Computed values

At the r2SCAN+rVV10 level, the reaction SiH4 → SiH3* + H* (dissociative adsorption) on uncovered Ta(110) surface (1.23 nm² cell) (remark: this method missed its lab check on barriers; a lower path may exist; no saddle was found) shows a ΔE‡ (from the start of the path) of 0.00 eV.
At the r2SCAN+rVV10 level, the etch step (*O)2SiF2 + HF(g) → (*O)SiF3 + *OH (HF breaking the Si-O back bond) on a-SiO<sub>2</sub> surface, OH coverage 4.1 nm⁻² (at a site where one Si atom starts bonded to F at 1.58, F at 1.58, O at 1.59, O at 1.61 Å, 1.45 nm² cell) (remark: this method missed its lab check on barriers; one patch of a glass that a learned potential made; one site of one small amorphous model; the surface is metastable, as it has a lower form) shows an activation barrier relative to the adsorbed state of 1.06 eV.
According to HSE06-D3(BJ)//r2SCAN+rVV10, the reaction H(g) + NH2* → NH* + H2(g) (abstraction by a radical) at a surface C atom on otherwise H-terminated diamond (111) surface (a neighbouring C bears H, 0.88 nm² cell) (remark: r2SCAN+rVV10 missed its lab check on barriers) has an activation barrier relative to the adsorbed state of 0.40 eV, an E<sub>TS</sub> relative to separated reactants of 0.41 eV, an E<sub>b</sub>,rev referenced to the adsorbed products of 0.58 eV and a ΔE‡_overall, largest rise from any state to a subsequent one, desorption step included of 0.41 eV.
According to r2SCAN+rVV10, the reaction Ti(OiPr)4 → Ti(OiPr)3* + OiPr* (dissociative adsorption) on clean Ge(100)-p(2×2) with buckled dimers (1.28 nm² cell) (remark: this method missed its lab check on barriers; a lower path may exist; crowded by its periodic images) has an activation barrier relative to the adsorbed state of 0.23 eV, an E<sub>TS</sub> relative to separated reactants of -1.63 eV, an activation energy for the back reaction of 0.11 eV and an overall activation energy, largest rise from any state to a later one of 0.23 eV.
According to rev-vdW-DF2//r2SCAN+rVV10, the ligand transfer F* + ZrCl4 → Cl* + ZrFCl3, which hands Cl to a top La atom (originally bonded to 9 F) on LaF3(0001) (1.33 nm² cell) (remark: r2SCAN+rVV10 missed its lab check on barriers; a higher saddle may lie on the way; a lower path may exist) has an activation barrier relative to the adsorbed state of 0.50 eV, a transition state energy with respect to the separated reactants of -1.12 eV, a reverse barrier height referenced to the adsorbed products of 0.55 eV and a max_(i<j) (E<sub>j</sub> − E<sub>i</sub>) along the reaction path, including desorption of 1.36 eV.
According to r2SCAN+rVV10, the reaction O-Sn(NMe2)3* + O3 → O-Sn(NMe2)2(NMeCH2-OOOH)* (oxidant's insertion; following O-H* + Sn(NMe2)4 → O-Sn(NMe2)3* + HNMe2; the grafted Sn is bonded to one O and one OH of the surface) on hydroxylated rutile SnO2(110), with 4.7 terminal OH and 4.7 bridging OH per nm² (1.29 nm² cell) (remark: not checked against measurements; one determinant describes ozone poorly; sensitive to the slab's thickness; the starting surface has a lower form) has an activation energy from an intermediate of 0.22 eV, an E<sub>TS</sub> relative to separated reactants of -0.79 eV and an activation energy for the back reaction of 1.97 eV.
According to r2SCAN+rVV10, the reaction Se-Se + HF → Se-F + H-Se of one molecule with one Se-Se bond in non-crystalline As<sub>2</sub>Se<sub>3</sub> (at the bond with the lowest transition state found) (remark: barely checked against measurements; a learned potential made the glass; probably about 0.2 eV too low, to judge by coupled cluster on molecules; the attacked bond doesn't fully break; a higher saddle may lie on the way) has a transition-state energy above the molecule's lowest state beside the bond of 1.91 eV.
At the r2SCAN+rVV10 level, the reaction Si2H6(g) + Cl* → SiH3* + SiH3Cl(g) (exchange with a surface group; the two bonds swap partners) at a surface Sn atom next to Ge on chlorine-covered germanium (001) 2×1 surface (2.56 nm² cell) (remark: not checked against measurements) shows an activation barrier relative to the adsorbed state of 1.94 eV, an E<sub>TS</sub> relative to separated reactants of 1.61 eV, an E<sub>b</sub>,rev referenced to the adsorbed products of 2.37 eV and a ΔE‡_overall, largest rise from any state to a subsequent one, desorption step included of 1.94 eV.
At the rev-vdW-DF2//r2SCAN+rVV10 level, the reaction Al(CH3)3(g) → Al(CH3)2* + CH3* (dissociative adsorption) at the two atoms of one dimer (bare As and bare As) on bare InAs(001)-β2(2×4) (the dimer is a top one, 2.96 nm² cell) (remark: r2SCAN+rVV10 missed its lab check on barriers) shows an activation barrier relative to the adsorbed state of 1.20 eV, an E<sub>TS</sub> relative to separated reactants of 0.47 eV, an activation energy for the back reaction of 0.53 eV and an overall activation energy, largest rise from any state to a later one of 1.20 eV.
According to r2SCAN+rVV10, the ligand transfer F* + Hacac → acac* + HF, which hands acac to a top Al atom (originally bonded to 5 F) on non-crystalline AlF<sub>3</sub> (1.39 nm² cell) (remark: this method missed its lab check on barriers; a higher saddle may lie on the way; a lower path may exist; one site of one small amorphous model; the barrier may be largely the molecule's release from another site) has an activation barrier relative to the adsorbed state of 1.68 eV, a transition state energy with respect to the separated reactants of -0.54 eV and a reverse barrier height referenced to the adsorbed products of 0.55 eV.
According to HSE06-D3(BJ)//r2SCAN+rVV10, the reaction GaCl3(g) + NH2* → NH(GaCl2)* + HCl(g) (exchange with a surface group; the two bonds swap partners) at a surface Ga atom on otherwise bare GaN(10-10) (a neighbouring N bears H, 1.32 nm² cell) (remark: not checked against measurements; the saddle covers only part of the step) has an activation barrier relative to the adsorbed state of 1.80 eV and an E<sub>TS</sub> relative to separated reactants of -1.22 eV.
At the HSE06-D3(BJ)//r2SCAN+rVV10 level, the reaction N-Ta(NH2)2(NMe2)2* + NH3 → N-Ta(NH2)3(NMe2)* + HNMe2 (co-reactant's ligand exchange; following N-H* + Ta(NMe2)5 → N-Ta(NMe2)4* + HNMe2 and then N-Ta(NMe2)4* + NH3 → N-Ta(NH2)(NMe2)3* + HNMe2 and then N-Ta(NH2)(NMe2)3* + NH3 → N-Ta(NH2)2(NMe2)2* + HNMe2; the grafted Ta is bonded to one NH of the surface) on (0001)-oriented beta-Si<sub>3</sub>N<sub>4</sub> with surface concentrations of 6.0 NH<sub>2</sub>/nm2 and 6.0 NH/nm2 (1.50 nm² cell) (remark: r2SCAN+rVV10 missed its lab check on barriers) shows an energy barrier relative to the adsorbed reactants of 0.92 eV, a TS energy relative to isolated reactants of 0.48 eV and a reverse activation barrier E<sub>a</sub>,r with respect to the adsorbed products of 0.29 eV.
At the RPBE//r2SCAN+rVV10 level, the reaction NH3(g) → NH2* + H* (dissociative adsorption; NH2 goes to the In atom and H to the P atom) at two bonded surface atoms (bare In and bare P) on clean (110) InP (1.47 nm² cell) (remark: r2SCAN+rVV10 missed its lab check on barriers) shows an energy barrier relative to the adsorbed reactants of 1.93 eV, a TS energy relative to isolated reactants of 1.22 eV and a backward energy barrier of 0.23 eV.
According to r2SCAN+rVV10, the etch step HF(g) → F (on 1 Zr) + H (on 1 O), with the surface's Zr-F and Zr-F formed, and O-Zr and Zr-F parted (HF splitting its H-F bond, starting over Zr and O) on fluorinated m-ZrO<sub>2</sub> (-111) surface with 18.0 F per nm² (1.33 nm² cell) (remark: not checked against measurements; a higher saddle may lie on the way; the saddle covers only a later part of the step; the surface is metastable, as it has a lower form) has an activation barrier relative to the adsorbed reactants of 1.01 eV and a TS energy relative to isolated reactants of 0.22 eV.
At the HSE06-D3(BJ)//r2SCAN+rVV10 level, the etch step (*Si)(*SiH)2Si(CH3) + H2O(g) → (*Si)(*SiH)Si(CH3)(OH) + *SiH2 (H2O breaking the Si-Si chain bond) on Si(110) surface with each topmost Si atom bonded to one H atom (1.25 nm² cell) (remark: r2SCAN+rVV10 missed its lab check on barriers) shows an activation barrier relative to the adsorbed reactants of 2.69 eV, a TS energy relative to isolated reactants of 2.51 eV and an energy barrier for the reverse reaction of 1.72 eV.
At the rev-vdW-DF2//r2SCAN+rVV10 level, the ligand transfer F* + HCOOH → HCOO* + HF, which hands HCOO to a top Zn atom (originally bonded to 5 F) on (110) ZnF<sub>2</sub> surface (1.65 nm² cell) (remark: r2SCAN+rVV10 missed its lab check on barriers) shows an activation barrier relative to the adsorbed state of 0.86 eV, a transition state energy with respect to the separated reactants of -0.36 eV and a reverse barrier height referenced to the adsorbed products of 0.32 eV.
At the HSE06-D3(BJ)//r2SCAN+rVV10 level, the reaction O-Ti(NEtMe)3* + H2O → O-Ti(NEtMe)2(OH)* + HNEtMe (co-reactant's ligand exchange; following O-H* + Ti(NEtMe)4 → O-Ti(NEtMe)3* + HNEtMe; the grafted Ti is bonded to one O of the surface) on hydroxylated anatase TiO2(001), with 4.7 terminal OH per nm² (1.28 nm² cell) (remark: r2SCAN+rVV10 missed its lab check on barriers; a barrierless path may exist; a higher saddle may lie on the way; the saddle covers only a later part of the step; the starting surface has a lower form) shows a ΔE‡ (from the start of the path) of 0.04 eV, an E<sub>TS</sub> relative to separated reactants of -0.72 eV and a ΔE‡_overall, largest rise from any state to a subsequent one, desorption step included of 0.43 eV.
According to RPBE//r2SCAN+rVV10, the reaction O-H* + O-Zr(NEtMe)3* → (O)2Zr(NEtMe)2* + HNEtMe (later ligand exchange; following O-H* + Zr(NEtMe)4 → O-Zr(NEtMe)3* + HNEtMe; the grafted Zr is bonded to one O and one OH of the surface) on hydroxylated hexagonal La2O3(0001), with 10.0 OH per nm² (1.20 nm² cell) (remark: r2SCAN+rVV10 missed its lab check on barriers) has an energy barrier of 0.47 eV, an E<sub>b</sub>,rev referenced to the adsorbed products of 0.85 eV and a ΔE‡_overall, largest rise from any state to a subsequent one, desorption step included of 0.47 eV.
At the HSE06-D3(BJ)//r2SCAN+rVV10 level, the reaction O-H* + Cu(hfac)(vtms) → O-Cu(vtms)* + Hhfac (first ligand exchange; vtms = vinyltrimethylsilane) on hydroxylated α-Al2O3(0001), with 15.3 bridging OH per nm² (1.37 nm² cell) (remark: r2SCAN+rVV10 missed its lab check on barriers; a higher saddle may lie on the way; no saddle was found) shows an energy barrier relative to the adsorbed reactants of 2.14 eV and an effective activation barrier E<sub>eff</sub> (maximum height of any state above any preceding state, desorption included) of 2.14 eV.
At the rev-vdW-DF2//r2SCAN+rVV10 level, the reaction C2H5* + H* → C2H6(g) (recombinative desorption) at two bonded surface atoms (In-C2H5 and N-H) on otherwise bare InN(10-10) (1.61 nm² cell) (remark: r2SCAN+rVV10 missed its lab check on barriers) shows an energy barrier of 2.31 eV and an E<sub>b</sub>,rev referenced to the adsorbed products of 1.10 eV.
According to RPBE//r2SCAN+rVV10, the reaction OH* → O* + H* (ligand's decomposition on a metal; following H2O → OH* + H) on uncovered Cu(111) surface (0.88 nm² cell) (remark: not checked against measurements) has an energy barrier of 1.64 eV and an activation energy for the back reaction of 0.94 eV.
At the r2SCAN+rVV10 level, the etch step (*O)SiF3 + HF(g) + HF(g) → *OH + HF(g) + SiF4(g) (HF breaking the last Si-O back bond, with a second HF as the proton's relay; once the site has reacted with 2 HF; the site also has a dative bond to *NH2) on non-crystalline Si<sub>2</sub>N<sub>2</sub>O with functional groups at areal densities of 1.7 nm⁻² (NH<sub>2</sub>), 3.4 nm⁻² (OH) and 3.4 nm⁻² (NH) (at the Si that starts bonded to F at 1.64, F at 1.64, F at 1.67, N at 1.75 and O at 1.77 Å, whose 1.77 Å bond breaks, 1.18 nm² cell) (remark: this method missed its lab check on barriers; a higher saddle may lie on the way; a proton is already shared or passed in the adsorbed state; its edge-sharing tetrahedra may be unusually reactive; one patch of a glass that a learned potential made; one site of one small amorphous model; other bonds change too; the reference surface relaxed to a lower form; the relay never takes the proton; the surface is metastable, as it has a lower form) shows an activation barrier relative to the adsorbed reactants of 1.79 eV.
According to rev-vdW-DF2//r2SCAN+rVV10, the reaction N2(g) → N2* (addition to dangling bonds; one N atom bonds to each site) at the two atoms of one dimer (bare Si and bare Si) on 2×1-reconstructed 3C-SiC(001) surface, otherwise fully H-terminated (1.52 nm² cell) (remark: r2SCAN+rVV10 missed its lab check on barriers; no saddle was found) has an activation barrier relative to the adsorbed state of 0.69 eV and an overall activation energy, largest rise from any state to a later one of 0.69 eV.
According to r2SCAN+rVV10, the reaction Nb-O + CH3OH → Nb-OCH3 + H-O of one molecule with one Nb-O bond in amorphous Nb2O5 (at the bond with the lowest transition state found) (remark: barely checked against measurements; a learned potential made the glass; probably about 0.2 eV too low, to judge by coupled cluster on molecules; the search is unsure in glasses with a metal; the attacked bond doesn't fully break) has a transition-state energy above the molecule's lowest state beside the bond of 0.28 eV.
According to r2SCAN on r2SCAN+rVV10 geometries, the reaction Hf-O + HCl → Hf-Cl + H-O of one molecule with one Hf-O bond in non-crystalline Hf<sub>2</sub>Si<sub>2</sub>O<sub>5</sub>N<sub>2</sub> (at the bond with the lowest transition state found) (remark: barely checked against measurements; a learned potential made the glass; probably about 0.2 eV too low, to judge by coupled cluster on molecules; the search is unsure in glasses with a metal; the molecule may have easier ways to react; the attacked bond doesn't fully break) has a transition-state energy above the molecule's lowest state beside the bond of 0.08 eV.
According to RPBE//r2SCAN+rVV10, the reaction AsH3(g) → AsH2* + H* (dissociative adsorption; AsH2 goes to the Ga atom and H to the Bi atom) at two bonded surface atoms (bare Ga and bare Bi) on clean GaAs (110) facet (1.35 nm² cell) (remark: r2SCAN+rVV10 missed its lab check on barriers) has an activation barrier relative to the adsorbed state of 0.97 eV, an E<sub>TS</sub> relative to separated reactants of 0.96 eV and an activation energy for the back reaction of 0.46 eV.
At the RPBE//r2SCAN+rVV10 level, the reaction SiH2Cl2(g) → SiH2Cl* + Cl* (dissociative adsorption; SiH2Cl goes to the Ge atom and Cl to the B atom) at the two atoms of one dimer (bare Ge and bare B) on otherwise H-covered Ge(001)-2×1 (2.56 nm² cell) (remark: r2SCAN+rVV10 missed its lab check on barriers) shows an activation barrier relative to the adsorbed state of 0.29 eV, an E<sub>TS</sub> relative to separated reactants of 0.65 eV and an overall activation energy, largest rise from any state to a later one of 0.65 eV.
According to RPBE//r2SCAN+rVV10, the reaction SH* → S* + H* (decomposition of an adsorbed fragment; the group's H moves to a surface As atom that is bonded to its site) at two bonded surface atoms (Ga-SH and As-H) on otherwise bare GaAs(110) (1.35 nm² cell) (remark: r2SCAN+rVV10 missed its lab check on barriers) has an energy barrier of 1.87 eV and an activation energy for the back reaction of 0.67 eV.
According to RPBE//r2SCAN+rVV10, the ligand transfer Cl* + Al(CH3)3 → CH3* + AlCl(CH3)2, which hands CH3 to the added Co atom (originally bonded to 4 Cl) on (10-14) surface of CoCl<sub>2</sub> with one extra CoCl<sub>2</sub> unit (1.49 nm² cell) (remark: r2SCAN+rVV10 missed its lab check on barriers; a higher saddle may lie on the way; a lower path may exist; the saddle covers only part of the step) has an activation barrier relative to the adsorbed state of -0.16 eV, a transition state energy with respect to the separated reactants of 0.08 eV and a max_(i<j) (E<sub>j</sub> − E<sub>i</sub>) along the reaction path, including desorption of 0.60 eV.
According to rev-vdW-DF2 on r2SCAN+rVV10 geometries, the reaction Si-O + NH3 → Si-NH2 + H-O of one molecule with one Si-O bond in non-crystalline Y<sub>2</sub>Si<sub>2</sub>O<sub>7</sub> (mean over 3 typical bonds) (remark: barely checked against measurements; a learned potential made the glass; probably about 0.2 eV too low, to judge by coupled cluster on molecules; the search is unsure in glasses with a metal; at some sites a higher saddle may lie on the way; at some sites it includes the molecule's move from another atom, where it may react more easily; at some sites the H passes by way of another atom) has a transition-state energy above the molecule's lowest state beside the bond of 0.94 eV.
According to rev-vdW-DF2//r2SCAN+rVV10, the reaction SiH3CH3(g) → SiH2CH3* + H* (dissociative adsorption) at the two atoms of one dimer (bare Ge and bare Ge) on clean Si(001)-2×1, with its top two layers of Ge (2.36 nm² cell) (remark: r2SCAN+rVV10 missed its lab check on barriers; a lower path may exist) has an activation barrier relative to the adsorbed state of 0.76 eV, an E<sub>TS</sub> relative to separated reactants of 0.37 eV, an activation energy for the back reaction of 1.59 eV and an overall activation energy, largest rise from any state to a later one of 0.76 eV.
According to HSE06-D3(BJ)//r2SCAN+rVV10, the ligand transfer F* + BCl3 → Cl* + BFCl2, which hands Cl to a top Mg atom (originally bonded to 5 F; already with 1 Cl in place of as many F) on (110) MgF<sub>2</sub> surface (1.58 nm² cell) (remark: r2SCAN+rVV10 missed its lab check on barriers; a lower path may exist) has an activation barrier relative to the adsorbed state of 1.03 eV, a transition state energy with respect to the separated reactants of -0.08 eV and a reverse barrier height referenced to the adsorbed products of 0.29 eV.